compound  system  functional  remark  result
gas-phase abstraction TS connecting the reactants Zn(C2H5)2 + OH to the products Zn(C2H4)(C2H5) + H2O  S = 1/2 pathway  ωB97X-D3(BJ)  -  magnitude of the imaginary frequency 1286 cm-1; Zn-O distance (additional bond between the two reactants) 1.97 Å; Zn-O Mayer bond order (additional bond between the two reactants) 0.52; total Hirshfeld charge on the first reactant's atoms 0.18 e; net spin population on the first reactant's atoms 0.89
transition state of the gas-phase reaction Hf(CH3O)(MeCp)2(CH3) + Si(OH)(NH2)3 → Hf(OSi(NH2)3)(MeCp)2(CH3) + CH3OH  singlet path; second reactant: a molecular model of a silanol on nitride; surface modeled: silicon nitride  ωB97X-D3(BJ)  -  magnitude of the imaginary frequency 575 cm-1; total Hirshfeld charge on the first reactant's atoms 0.06 e
TS of the protolysis Rh(CH2CHCH2)3(g) + CH3CH(CH3)OH(g) → Rh(CH3CH(CH3)O)(CH2CHCH2)2(g) + CH3CHCH2(g)  on the singlet potential energy surface  ωB97X-D3(BJ)  -  magnitude of the imaginary frequency 1359 cm-1; total Hirshfeld charge on the first reactant's atoms 0.11 e
gas-phase oxidative-addition TS for MoI4 + NH3 → MoH(NH2)I4  on the singlet potential energy surface  ωB97X-D3(BJ)  -  magnitude of the imaginary frequency 1177 cm-1; total Hirshfeld charge on the first reactant's atoms -0.04 e
gas-phase oxidative-addition TS for Ru(CO)4 + CH3OH → RuH(CH3O)(CO)4  on the singlet potential energy surface  ωB97X-D3(BJ)  -  magnitude of the imaginary frequency 1396 cm-1; total Hirshfeld charge on the first reactant's atoms 0.20 e
activated complex in the gas-phase conversion of HfI4 and Si(OH)(OSiH3)3 into Hf(OSi(OSiH3)3)I3 and HI  singlet path; second reactant: a molecular model of a lone silanol; surface modeled: silica  ωB97X-D3(BJ)  another of the model's groups binds in the highest saddle, which may lie too low  magnitude of the imaginary frequency 701 cm-1; Hf-O distance (additional bond between the two reactants) 2.32 Å; Hf-O Mayer bond order (additional bond between the two reactants) 0.31; total Hirshfeld charge on the first reactant's atoms 0.08 e
the transition state of the gas-phase ligand exchange SiHCl3 + Zn(C2H5)2 → SiHCl2CH2CH3 + Zn(C2H5)Cl  singlet path  ωB97X-D3(BJ)  -  magnitude of the imaginary frequency 162 cm-1; Si-Zn distance (additional bond between the two reactants) 2.68 Å; Si-Zn Mayer bond order (additional bond between the two reactants) 0.13; Cl-Zn distance (additional bond between the two reactants) 2.60 Å; Cl-Zn Mayer bond order (additional bond between the two reactants) 0.26; total Hirshfeld charge on the first reactant's atoms -0.12 e
activated complex in the gas-phase conversion of WF6 and Si(OH)2(OSiH3)2 into W(OSi(OH)(OSiH3)2)F5 and HF  singlet path; second reactant: a molecular model of a geminal silanol; surface modeled: silica  ωB97X-D3(BJ)  -  magnitude of the imaginary frequency 391 cm-1; total Hirshfeld charge on the first reactant's atoms -0.03 e
the transition state of the gas-phase protolysis SiCl(CH3)3 + N2H4 → SiCl(CH3)2(NHNH2) + CH4  singlet path  ωB97X-D3(BJ)  -  magnitude of the imaginary frequency 1256 cm-1; Si-H distance (additional bond between the two reactants) 1.80 Å; Si-H Mayer bond order (additional bond between the two reactants) 0.18; total Hirshfeld charge on the first reactant's atoms -0.03 e
transition state of the gas-phase oxygen transfer WOF4 + CO → WF4 + CO2  on the singlet potential energy surface  ωB97X-D3(BJ)  -  magnitude of the imaginary frequency 498 cm-1; W-C distance (additional bond between the two reactants) 2.06 Å; W-C Mayer bond order (additional bond between the two reactants) 0.83; total Hirshfeld charge on the first reactant's atoms -0.01 e
transition state of the gas-phase protolysis Co(acac)2 + HCOOH → Co(HCOO)(acac) + Hacac  quartet path; Hacac: acetylacetone (enol), acac: acetylacetonate  ωB97X-D3(BJ)  -  magnitude of the imaginary frequency 30 cm-1; total Hirshfeld charge on the first reactant's atoms 0.19 e; net spin population on the first reactant's atoms 2.92
gas-phase abstraction TS for Zn(C2H5)2 + H → Zn(C2H4)(C2H5) + H2  S = 1/2 pathway  ωB97X-D3(BJ)  -  magnitude of the imaginary frequency 1165 cm-1; total Hirshfeld charge on the first reactant's atoms 0.04 e; net spin population on the first reactant's atoms 0.59
transition state of the gas-phase silylation RuCp2 + SiH4 → Ru(SiH3)Cp + CpH  singlet PES, step 2/2  ωB97X-D3(BJ)  -  magnitude of the imaginary frequency 770 cm-1; Ru-H distance (additional bond between the two reactants) 1.64 Å; Ru-H Mayer bond order (additional bond between the two reactants) 0.51; total Hirshfeld charge on the first reactant's atoms 0.21 e
gas-phase oxidative-addition TS for Co(CO)2(NO) + CH3OH → CoH(CH3O)(CO)2(NO)  on the singlet potential energy surface  ωB97X-D3(BJ)  spin-contaminated  magnitude of the imaginary frequency 857 cm-1; total Hirshfeld charge on the first reactant's atoms 0.22 e; magnitude of the net spin population on the first reactant's atoms 0.07
gas-phase abstraction TS connecting the reactants WF6 + SiCl3 to the products WF5 + SiCl3F  S = 1/2 pathway  ωB97X-D3(BJ)  -  magnitude of the imaginary frequency 478 cm-1; W-Si distance (additional bond between the two reactants) 3.66 Å; W-Si Mayer bond order (additional bond between the two reactants) 0.20; total Hirshfeld charge on the first reactant's atoms -0.13 e; net spin population on the first reactant's atoms 0.38
gas-phase abstraction TS connecting the reactants BBr3 + SiH3 to the products BBr2 + SiH3Br  S = 1/2 pathway  ωB97X-D3(BJ)  -  magnitude of the imaginary frequency 162 cm-1; B-Si distance (additional bond between the two reactants) 2.56 Å; B-Si Mayer bond order (additional bond between the two reactants) 0.31; total Hirshfeld charge on the first reactant's atoms -0.07 e; net spin population on the first reactant's atoms 0.80
gas-phase transition state leading from MoOF4 + SiH(NH2)3 to MoH(O)F3 + SiF(NH2)3  singlet path; second reactant: a molecular model of a hydride on nitride; surface modeled: silicon nitride  ωB97X-D3(BJ)  another of the model's groups binds in the highest saddle, which may lie too low  magnitude of the imaginary frequency 136 cm-1; Mo-Si distance (additional bond between the two reactants) 2.78 Å; Mo-Si Mayer bond order (additional bond between the two reactants) 0.25; Mo-N distance (additional bond between the two reactants) 2.28 Å; Mo-N Mayer bond order (additional bond between the two reactants) 0.51; total Hirshfeld charge on the first reactant's atoms -0.28 e
transition state of the gas-phase protolysis Ir(MeCp)(cod) + HCOOH → Ir(HCOO)(cod) + MeCpH  singlet path; MeCpH: 1-methylcyclopentadiene, cod: 1,5-cyclooctadiene  ωB97X-D3(BJ)  -  magnitude of the imaginary frequency 1492 cm-1; total Hirshfeld charge on the first reactant's atoms 0.05 e
gas-phase transition state leading from H2O + SiH(OSiH3)3 to H2 + Si(OH)(OSiH3)3  singlet path; second reactant: a molecular model of a hydride; surface modeled: silica  ωB97X-D3(BJ)  -  magnitude of the imaginary frequency 1218 cm-1; H-Si distance (additional bond between the two reactants) 1.90 Å; H-Si Mayer bond order (additional bond between the two reactants) 0.16; total Hirshfeld charge on the first reactant's atoms 0.17 e
transition state of the gas-phase protolysis Ir(acac)(cod) + HI → Ir(cod)I + Hacac  singlet path; Hacac: acetylacetone (enol), acac: acetylacetonate, cod: 1,5-cyclooctadiene  ωB97X-D3(BJ)  -  magnitude of the imaginary frequency 746 cm-1; total Hirshfeld charge on the first reactant's atoms 0.26 e
MoOF4 + Si2H6 → MoH(O)F3 + SiH3SiH2F ligand-exchange transition state in the gas phase  on the singlet potential energy surface  ωB97X-V  -  magnitude of the imaginary frequency 208 cm-1; Mo-Si distance (additional bond between the two reactants) 3.04 Å; Mo-Si Mayer bond order (additional bond between the two reactants) 0.23; total Hirshfeld charge on the first reactant's atoms -0.02 e
transition state of the gas-phase protolysis Si(CH3)3(N(CH3)2) + CH3OH → Si(CH3)3(OCH3) + HN(CH3)2  on the singlet potential energy surface  ωB97X-D3(BJ)  -  magnitude of the imaginary frequency 580 cm-1; total Hirshfeld charge on the first reactant's atoms 0.19 e
gas-phase oxidative-addition TS for RhCl(PF3)2 + H2O → RhH(OH)Cl(PF3)2  on the singlet potential energy surface  ωB97X-D3(BJ)  -  magnitude of the imaginary frequency 1031 cm-1; total Hirshfeld charge on the first reactant's atoms 0.14 e
gas-phase abstraction TS connecting the reactants SiCl(CH3)3 + SiH3 to the products Si(CH3)3 + SiH3Cl  S = 1/2 pathway  ωB97X-D3(BJ)  -  magnitude of the imaginary frequency 154 cm-1; Si-Si distance (additional bond between the two reactants) 2.55 Å; Si-Si Mayer bond order (additional bond between the two reactants) 0.56; total Hirshfeld charge on the first reactant's atoms 0.01 e; net spin population on the first reactant's atoms 0.62